## Cs2KVCl6 (Fm-3m), Cr substituting for V, 1 in 4
GGA-PBEsol results
remark: doubtful: the average over energy may be far from the value at the Fermi level itself, and can even change the other way
N(E) within ~0.4 eV of EF: 0.312 states/eV per atom

## MnPd14Au (P4/mmm), neutral V_Pd (site 2 of 5), 32-atom cell
HISS results
N(E) within ~0.4 eV of EF: 0.444 states/eV per atom
spin polarization near EF: -57.09 %
total spin moment per cell: 18.43 μ_B
maximum local spin moment: 4.549 μ_B

## Nb3Ru (Immm), (100) surface, 9.6 Å film
optPBE-vdW results
WF: 4.24 eV

## NiVO4 (C2/m), (001) surface, 12.0 Å film
r2SCAN+rVV10 results
remark: doubtful: it includes the strain energy of another functional's geometry
E_surf: 0.65 J/m^2

## HfMoN2 (P-6m2), neutral Mo_i, 32-atom cell, from the pure elements
HSE06 results
remark: doubtful: it includes the strain energy of another functional's geometry
formation enthalpy: 4.65 eV

## Ir6CoGa5 (Immm), (001) surface, 12.7 Å film
LDA results
WF: 5.23 eV

## SnGe3 (I-42d), (110) surface, 6.3 Å film, hydrogen-capped
HSE06 results
EA: 3.21 eV

## Nb2VC2 (C2/m), (001) surface, 5.5 Å film
r2SCAN+D3(BJ)-ATM+SOC results
N(E) within ~0.2 eV of EF: 0.689 states/eV per atom

## zinc-blende GaP, Ru_Ga, 1 in 27
HSE06 results
maximum local spin moment: 0.380 μ_B

## TaRu3Si2 (P4/mmm)
MACE-MPA-0 (machine-learned potential) results
bulk modulus B: 268 GPa

## Pb4SSe2Te (P4/mmm)
r2SCAN+rVV10 results
theoretical energy gap: 0.30 eV

## Mg2Ir3Sb, (10-10) film, about 8 Å thick (on the ordered crystal's own axes)
HSE06 results
N(E) within ~0.2 eV of EF: 0.463 states/eV per atom

## IrPTe (P213), (001) surface, 15.1 Å film
LDA results
remark: doubtful: it includes the strain energy of another functional's geometry
E_surf: 1.43 J/m^2

## NbPt2 (Immm), Na substituting for Nb, 1 in 9
GGA-PBEsol results
N(E) within ~0.4 eV of EF: 0.593 states/eV per atom

## michenerite (PdBiTe), (001) surface, 13.3 Å film
optB88-vdW results
remark: doubtful: it includes the strain energy of another functional's geometry
E_surf: 0.58 J/m^2

## Ca2ScCu9 (C2/m), (100) surface, 4.1 Å film
GGA-PBEsol results
remark: doubtful
N(E) within ~0.2 eV of EF: 0.600 states/eV per atom